Computed values

Q: What does vdW-DF-C09 give for the O_i (q = 0) defect in Sr4Ga3Ge (Pmm2, orthorhombic) (32-atom cell)?
A: The density of states within about 0.4 eV of the Fermi level is 0.590 states/eV per atom.

Q: What does DFT (r2SCAN) give for a neutral Ni vacancy (site 1 of 3) in CrRh2Ni5 (Pbam) (32-atom cell)?
A: The density of states within about 0.4 eV of the Fermi level is 1.300 states/eV per atom, the spin polarisation near the Fermi level is -4.92 % and the largest spin moment on one atom is 2.190 μB.

Q: What does DFT (r2SCAN) give for MgScGa (P31m, trigonal)?
A: The density of states within about 0.4 eV of the Fermi level is 0.368 states/eV per atom.

Task: estimate the MS-B86bl result for the Ca_Mg defect in Mg2AuIn (P4/mmm, tetragonal) (1 in 16).
Answer: density of states within about 0.4 eV of the Fermi level 0.344 states/eV per atom

Q: What does r²SCAN+D3(BJ)-ATM give for Zr2NbAu (P4/mmm, tetragonal)?
A: The density of states within about 0.4 eV of the Fermi level is 0.969 states/eV per atom.

Q: What does HSEsol give for the Cr_Al defect in G-phase MnAl12 (1 in 24) (remark: doubtful: the cells may be in different spin or electronic states, so their differences needn't come from the stated change)?
A: The density of states within about 0.4 eV of the Fermi level is 0.359 states/eV per atom and the net spin moment of the cell is 8.368 μB.

Task: estimate the DFT (r2SCAN) result for the Y_Pd defect in L12 FePd3 (Pm-3m, cubic) (1 in 24).
Answer: density of states within about 0.4 eV of the Fermi level 0.699 states/eV per atom, spin polarisation near the Fermi level -47.81 % and largest spin moment on one atom 3.604 μB

Task: estimate the rev-vdW-DF2 result for Au substituting for Pt in Pt2Si3 (P63/mmc) (1 in 16).
Answer: density of states within about 0.4 eV of the Fermi level 0.301 states/eV per atom

Task: estimate the DFT (r2SCAN) result for a neutral Au vacancy in Fe2Pd5Au (Pbam) (32-atom cell).
Answer: density of states within about 0.4 eV of the Fermi level 0.695 states/eV per atom, spin polarisation near the Fermi level -56.32 %, net spin moment of the cell 34.07 μB and largest spin moment on one atom 3.604 μB

Q: What does DFT (r2SCAN) give for the Sn_Ge (q = 0) defect (site 5 of 5) in SnGe11 (C222, orthorhombic) (24-atom cell)?
A: The density of states within about 0.4 eV of the Fermi level is 0.033 states/eV per atom.

Task: estimate the BEEF-vdW result for As substituting for Sn in RuSn2 (I4/mcm) (1 in 16).
Answer: density of states within about 0.4 eV of the Fermi level 0.616 states/eV per atom

Q: What does DFT (LDA) give for Mg3ZrPd4 (P4/mmm)?
A: The density of states within about 0.4 eV of the Fermi level is 0.510 states/eV per atom.

Task: estimate the DFT-PBEsol result for the Cu_Zn defect in Sc2RuZn4 (P4/nmm, tetragonal) (1 in 16).
Answer: density of states within about 0.4 eV of the Fermi level 0.405 states/eV per atom

Task: estimate the DFT-PBEsol result for the Se_Te (q = 0) defect in Cu2HgSnSe2Te2 (Fmm2, orthorhombic) (32-atom cell).
Answer: density of states within about 0.4 eV of the Fermi level 0.179 states/eV per atom

Q: What does DFT (LDA) give for Y2Pt3PdGa4 (C222, orthorhombic)?
A: The density of states within about 0.4 eV of the Fermi level is 0.546 states/eV per atom.

Q: What does DFT-PBEsol give for the Ag_Pd defect (site 4 of 4) in Y3Pd8Au (Cm, monoclinic) (1 in 24) (remark: doubtful: the cells may differ in a second way, such as a distortion that only some of them made, so their differences needn't come from the stated change)?
A: The density of states within about 0.4 eV of the Fermi level is 0.480 states/eV per atom.

Task: estimate the DFT (LDA) result for Ti6CN3 (P21/m, monoclinic).
Answer: density of states within about 0.4 eV of the Fermi level 0.494 states/eV per atom

Q: What does hybrid DFT (HSE06) give for the Hf_Lu defect in LuPt2Si2 (P4/nmm, tetragonal) (1 in 8)?
A: The density of states within about 0.4 eV of the Fermi level is 0.360 states/eV per atom.

Q: What does r²SCAN+SOC give for the La_Ba defect (14-fold site) in Ba3Ag2 (R-3, rhombohedral) (1 in 18)?
A: The density of states within about 0.4 eV of the Fermi level is 1.006 states/eV per atom.

Q: What does DFT (r2SCAN) give for the As_N defect (3-fold site) in FeN4 (P-1, triclinic) (1 in 28)?
A: The density of states within about 0.4 eV of the Fermi level is 0.202 states/eV per atom and the largest spin moment on one atom is 0.481 μB.

Task: estimate the HISS result for Hf6GaSb2 (P-62m, hexagonal).
Answer: density of states within about 0.4 eV of the Fermi level 0.269 states/eV per atom

Q: What does r²SCAN+SOC give for a neutral Sn vacancy (next to 3 Au and 1 Cu) in Au4CuInSn6 (P1) (24-atom cell)?
A: The density of states within about 0.4 eV of the Fermi level is 0.396 states/eV per atom.

Q: What does DFT-PBEsol give for the V_Ru (q = 0) defect in RuRhTe4 (P21/c, monoclinic) (24-atom cell)?
A: The density of states within about 0.4 eV of the Fermi level is 0.398 states/eV per atom.

Task: estimate the DFT-PBEsol result for La2AgZn4Ge3 (P-4m2, tetragonal).
Answer: density of states within about 0.4 eV of the Fermi level 0.302 states/eV per atom

Q: What does BEEF-vdW give for the Cd_Ag defect in AgCu4Al3 (Pmma, orthorhombic) (1 in 4)?
A: The density of states within about 0.4 eV of the Fermi level is 0.237 states/eV per atom.

Q: What does DFT-PBEsol give for the Mn_Fe defect in cubic SrFeO3 (1 in 8)?
A: The density of states within about 0.4 eV of the Fermi level is 0.276 states/eV per atom, the spin polarisation near the Fermi level is -11.03 %, the net spin moment of the cell is 26.89 μB and the largest spin moment on one atom is 2.712 μB.

Task: estimate the DFT-PBEsol result for Cu2HgSiSe2Te2 (Fmm2, orthorhombic).
Answer: density of states within about 0.4 eV of the Fermi level 0.160 states/eV per atom

Task: estimate the DFT (r2SCAN) result for a neutral Zr vacancy (5-fold site) in Zr2Sb (I4/mmm) (30-atom cell).
Answer: density of states within about 0.4 eV of the Fermi level 0.682 states/eV per atom

Task: estimate the TM result for the Pb_Sn defect in Pd2CuSn (P4/mmm, tetragonal) (12.5% Pb).
Answer: density of states within about 0.4 eV of the Fermi level 0.407 states/eV per atom

Q: What does MVS give for Fe3Ir (P4/mmm, tetragonal)?
A: The density of states within about 0.4 eV of the Fermi level is 0.416 states/eV per atom, the spin polarisation near the Fermi level is -41.07 % and the largest spin moment on one atom is 3.041 μB.

Q: What does BEEF-vdW give for CdGeAs2 (Cm, monoclinic)?
A: The density of states within about 0.4 eV of the Fermi level is 0.284 states/eV per atom.

Q: What does HSE03+SOC give for the B_i (q = 0) defect in Ta5Al3 (Fmmm, orthorhombic) (32-atom cell)?
A: The density of states within about 0.4 eV of the Fermi level is 0.412 states/eV per atom.